Computed values

- amorphous phase of In-Ga-Zn-O with 5:1:6 cation stoichiometry, Ga atom (bonded to 5 O; 3.80 Å from the defect) at interstitial H (charge -1; as H on metal; nearest metals In at 2.1 Å, In at 2.2 Å, In at 2.2 Å, In at 2.9 Å and Zn at 2.9 Å): r²SCAN (remark: not checked against measurements; a learned potential made the glass; usually not the lowest form at this charge; without the cell's charged background, about 0.2 eV higher per unit of positive charge; with the core hole its sign may differ) initial-state Ga 1s binding-energy shift (relative to its element's mean in the defect-free film) -0.29 eV, initial-state Ga 1s binding-energy shift (relative to the same atom without the defect) -0.10 eV
- gaseous WF, name: tungsten monofluoride: ωB97M-V//ωB97X-D3(BJ) W 5d share of the orbital emptied by vertical ionization 83 %, F 2p share of the orbital emptied by vertical ionization 10 %, share of the orbital emptied by vertical ionization that lies outside the free atoms' occupied shells 6 %, root-mean-square radius of the orbital emptied by vertical ionization 1.3 Å
- gas-phase reaction WOF → WF + O: a collision-limit estimate on ωB97M(2)//PBE0-D3(BJ) with Lindemann falloff (remark: not checked against measurements) log10 of an upper bound on the rate constant in s⁻¹ (300 °C, in 100 Pa of N2) -59.3
- rhombohedral lithium metatantalate in R3c, structure type LiNbO3, shear plane (01-12), shear direction [0-111], other σij = 0: RPBE (remark: the same calculation in r2SCAN missed its lab check) ideal shear strength (first peak of the true stress) 8.42 GPa
- germanium-doped ZrO2 in the polar Pca2_1 phase, Ge on 6.25% of cation sites, uniform switching through the tetragonal structure, (111) film, ε_biax = +2%, one quasirandom Zr30Ge2O64 cell: LDA (remark: not checked against measurements; the polar phase is strongly distorted; the tetragonal structure is distorted) switching barrier 21.3 meV per formula unit, energy of the reversed state relative to the start, with the dopants left in place 19.2 meV per formula unit, spontaneous polarization (half the charge switched along c) 40.9 μC/cm²
- P6_3mc GaN with a substitutional Se_N concentration of 6.1×10²⁰ cm⁻³ (1.39% of N sites), periodically doped with neutral impurities, r2SCAN cell parameters from before doping, excluding SOC: r²SCAN (remark: the same calculation in HSE06 missed its lab check) computed change in the band gap on doping (between the host-like band edges) -0.005 eV
- IrCl(CO)3* + Al* → Ir(CO)3* + AlCl* step on the (111) surface of Ir: r2SCAN+rVV10//rev-vdW-DF2 (remark: this method puts whole depositions too far uphill) reaction energy (each species adsorbed separately) -1.14 eV
- 4H-carborundum, complex formed by interstitial H and an O substitutional on C (H_i–O_C), 4H polytype, charge 0, spin 1/2, on the quasi-cubic site of C, about C1 symmetry, nucleus: Si with 4 C at 1.88 to 1.89 Å, 2.96 Å from the atom with the most spin: HSE (remark: this charge is never the stable one; rough, as it's sensitive to the k-mesh; the isotropic part lacks core polarization) principal ²⁹Si hyperfine value (smallest in size) -17.2 MHz, principal ²⁹Si hyperfine value (middle in size) -18.2 MHz, principal ²⁹Si hyperfine value (largest in size) -23.9 MHz
- SiH3* on Cu(111), supercell area of 0.9 nm²: rev-vdW-DF2 mean formation energy per adsorbate (7.8 per nm², against SiH4(g) and H2(g)) -0.29 eV
- hcp Ru(10-10) with a flat, clean surface, cut leaving the top layer 0.78 Å over the layer below, lateral cell area 92 Å²: r²SCAN relaxation of the top interlayer spacing (negative if it contracts) -12.2 %
- cubic scandium sesquioxide in Ia-3, Mg substitutional on Sc (Mg_Sc), substitutional on Wyckoff letter d (multiplicity 24), surrounded by 6 oxygen atoms averaging 2.12 Å away: r2SCAN with HSE06 band edges (remark: this method missed its lab check) highest stable charge 1 e, lowest stable charge -1 e
- cubic carbon in Fd-3m, substitutional H impurity (H_C), charge state 0, 1 unpaired spin, H displaced from the lattice site, defect density 1e20 cm⁻³: r2SCAN + T-matrix and Boltzmann transport (remark: this method missed its lab check; leaves out scattering by the defect's spin or reorientation) reduction of the lattice thermal conductivity at 300 K 70 %, added thermal resistivity at 300 K 1.0 m K/kW
- (101)-oriented α-cristobalite SiO2 with a single-silanol surface concentration of 4.9 × 10¹⁴ cm⁻², C atom (in C4H12NO3Si; bonded to 3 H and Si) of the adsorbed product of the step O-SiMe2(NMe2)* + O3 → O-SiMe(NMe2)(CH2-OOOH)* (earlier: SiMe2(NMe2)2 binds at O-H and loses NMe2 as HNMe2), adsorbate coverage of 0.61 per nm²: r2SCAN ΔSCF on r2SCAN+rVV10 geometries (remark: not checked against measurements; the product may have lower forms) core-level C 1s binding-energy shift (relative to C bonded to 3 H and Si in gaseous SiMe2(NMe2)2) 0.55 eV, initial-state part of the C 1s shift (relative to C bonded to 3 H and Si in gaseous SiMe2(NMe2)2) 1.04 eV, final-state (screening) part of the C 1s shift (relative to C bonded to 3 H and Si in gaseous SiMe2(NMe2)2) -0.49 eV
- Li2Rh3B2 in Pbam, r2SCAN structure, axes c < a < b: HSE06 + Boltzmann transport with a constant mean free path (remark: the same calculation in r2SCAN missed its lab check; the mean Hall coefficient's sign depends on the scattering that is assumed) ordinary weak-field Hall coefficient at 295 K (negative if electron-like) (field along a) 8.12 ×10⁻¹⁰ m³/C, ordinary weak-field Hall coefficient at 295 K (negative if electron-like) (field along b) 6.90 ×10⁻¹⁰ m³/C, ordinary weak-field Hall coefficient at 295 K (negative if electron-like) (field along c) -14.0 ×10⁻¹⁰ m³/C, ordinary weak-field Hall coefficient at 295 K (negative if electron-like) (averaged over directions) 0.346 ×10⁻¹⁰ m³/C
- ThCr2Si2-type SrCo2Si2, DFT-r2SCAN optimised crystal structure: r2SCAN + spin-orbit coupling mean Fermi velocity 5.45 ×10⁵ m/s
- SiO2 on Si3N4 (model 2), N atom (bonded to 3 Si at 1.69 to 1.97 Å; 2.0 Å from the defect's centre; 0.6 Å into the amorphous Si3N4 from the interface) at a Si dangling bond (backed by three N) (charge -1; 2.5 Å into the amorphous Si3N4 from the interface) in a stack: PBEsol ΔSCF on HSE06 geometries (remark: atoms' shifts narrowly missed their lab check; one small model of the interface) core-level N 1s binding-energy shift (relative to the same atom without the defect) -1.53 eV, initial-state part of the N 1s shift (relative to the same atom without the defect) -1.26 eV, final-state (screening) part of the N 1s shift (relative to the same atom without the defect) -0.27 eV
- +2 charge state of a peroxide created by self-trapping of holes in a-Ga-Zn-O (Ga-to-Zn ratio of 1 to 2), on atoms no more than a few Å from an O site at the VB top that originally had 1.86 Å, 1.87 Å and 1.87 Å bonds to Zn: HISS (remark: a learned potential made the glass; not checked against measurements, and a related check on crystals missed; one site in one model) transition level below conduction band (+2/0) 2.85 eV, transition level above valence band (+2/0) 0.60 eV
- In-doped wurtzite AlN with In on 8.33% of cation sites, filling adjacent (0001) planes one after another, Al44In4N48 supercell, zero stress, monodomain: GGA-PBEsol (remark: not checked against measurements) piezoelectric constant e33 1.48 C/m², piezoelectric constant e31 -0.62 C/m², piezoelectric constant e15 -0.37 C/m², piezoelectric constant e31,f of a clamped film -1.07 C/m²
- amorphous phase of In-Ga-Zn-O with 2:1:1 cation stoichiometry, O atom (bonded to 1 In and 2 Ga; 3.41 Å from the defect) at an O vacancy holding two H (charge 0; as two H on metals; the missing O was bonded to 2 Ga and 1 Zn; nearest metals Ga at 1.9 Å, Zn at 1.9 Å, Ga at 2.2 Å, Ga at 2.8 Å and In at 3.6 Å): LAK on r2SCAN geometries (remark: such values missed their lab check; a learned potential made the glass; includes a lasting rearrangement of the glass) quadrupole coupling C_Q of ¹⁷O 4.94 MHz
- clean Si(001)-2×1, with one Ga atom just under the site, reaction AsH3(g) → AsH2* + H* (dissociative adsorption) at the two atoms of one dimer (bare Si and bare Si), 2.36 nm² cell: transition-state theory on HSE06-D3(BJ)//r2SCAN+rVV10 (remark: r2SCAN+rVV10 missed its lab check on barriers) log10 of the rate of crossing the barrier in s⁻¹ (from the gas at 1 Torr, per free site, 1000 °C) 4.3
- rock salt Ga0.75Sc0.25N with Lu on 8.33% of the cation sites, stress-free, one quasi-random Ga32Sc12Lu4N48 cell: LDA (remark: not checked against measurements) lattice constant a 4.302 Å
- amorphous In-Ga oxide (In:Ga = 1:5), O atom (of a hydroxyl; neighbours Ga at 1.98 Å (which has 5 O), In at 2.29 Å (5 O), In at 2.57 Å (4 O); H at 0.976 Å; 0.98 Å from the defect) at interstitial H (charge -1; as a hydroxyl; nearest metals Ga at 2.6 Å, Ga at 2.6 Å, In at 2.8 Å, Ga at 3.1 Å and Ga at 3.1 Å): HSE06 on r2SCAN geometries (remark: such values missed their lab check; a learned potential made the glass; metals trap two of the electrons, and in HSE06 such forms are almost never as stable as charge +1) quadrupole coupling C_Q of ¹⁷O -5.82 MHz, field-gradient asymmetry η 0.66
- monoclinic HfO2 in P21/c, vacancy of Hf next to a vacancy of O, charge -3, spin 1/2, on the O site with 3 Hf at a mean 2.08 Å, about C1 symmetry, nucleus: Hf with 7 O at 2.05 to 2.25 Å, 3.37 Å from the atom with the most spin: DD-PBE0 on HSE06 geometries net spin on the atom (in its Voronoi cell) 0.009 electrons
- cubic hafnium(III) nitride in Fm-3m, Ag substitutional on Hf (Ag_Hf): optB86b-vdW on r2SCAN geometries (remark: not checked against measurements) solution energy (against bulk Ag and bulk Hf) 4.60 eV
- Co(0001) with 1 ML of H in fcc hollow sites, reaction SiMe3(NMe2) → SiMe3* + NMe2* (with further changes of bonds; SiMe3(NMe2) = (dimethylamino)trimethylsilane), surface cell area 0.84 nm²: RPBE//r2SCAN+rVV10 (remark: r2SCAN+rVV10 missed its lab check on barriers) activation barrier (from the adsorbed state) 3.22 eV, transition-state energy (relative to the separated reactants) 3.59 eV
- low-density amorphous structure of InGaZnO4 at 5.24 grams per cubic centimetre, O atom (neighbours Ga at 1.87 Å (which has 4 O), In at 2.04 Å (5 O), In at 2.11 Å (4 O); 2.51 Å from the defect) at an O vacancy holding one H (charge -1; as H on metal; the missing O was bonded to 1 Ga and 2 Zn; nearest metals Zn at 1.3 Å, Zn at 1.6 Å, Ga at 1.7 Å, In at 3.1 Å and Zn at 3.5 Å): HSE06 on r2SCAN geometries (remark: such values missed their lab check; a learned potential made the glass; metals trap two of the electrons, and in HSE06 such forms are almost never as stable as charge +1) quadrupole coupling C_Q of ¹⁷O 4.68 MHz, field-gradient asymmetry η 0.78
- gaseous Ru(CO)4(CNMe), name: tetracarbonyl(methyl isocyanide)ruthenium: PBE0-D3(BJ)//ωB97X-D3(BJ) (remark: not checked against measurements) vertical ionization energy 7.79 eV, adiabatic ionization energy 6.85 eV, adiabatic electron affinity (the anion is in loosely held pieces) 0.64 eV, anion vertical detachment energy (the anion is in loosely held pieces) 2.87 eV
- diamond cubic elemental silicon in Fd-3m, interstitial W (W_i), total magnetic moment 1 μB for q = +1 and 0 μB for q = 0: HISS (remark: such barriers missed their lab check, and real ones can be far lower) Marcus capture barrier (hole capture at charge 0) 0.58 eV
- gas-phase ion-pair formation e⁻ + SiHMe → SiH⁺ + CH3⁻ + e⁻: CCSD(T)//ωB97X-D3(BJ) (remark: not checked against measurements) thermochemical threshold energy at 0 K 10.97 eV
- gas-phase dissociative ionization e⁻ + EtCOOH → CH3CH2CO + OH⁺ + 2 e⁻, parent molecule: propionic acid: CCSD(T)//ωB97X-D3(BJ) thermochemical threshold energy at 0 K 17.56 eV
- AlN(10-10) with OH and H coadsorbed one per site on all first-layer Al and N atoms respectively, band of the N-H stretch of weakly hydrogen-bonded NH bonded to three Al (6 modes per cell), 0.9 nm² surface cell: rev-vdW-DF2 mean length of the stretching bonds 1.039 Å
- bare RuAl(110), surface Ru atom (bonded to 6 Al and 4 Ru, and to O and C of the adsorbate; 0.1 Å above the adsorbate-free surface's top heavy atom; one of 2 alike) beside reacted tricarbonyl(2,3-dimethylbutadiene)ruthenium (split into C8H10O2Ru (on Al and Ru) and CO (on Ru)), coverage 1.00 per nm²: RPBE ΔSCF on r2SCAN+rVV10 geometries (remark: its lab check passed, but had no case like this; other products may be lower) core-level Ru 3d5/2 binding-energy shift (relative to the substrate's own line) 0.19 eV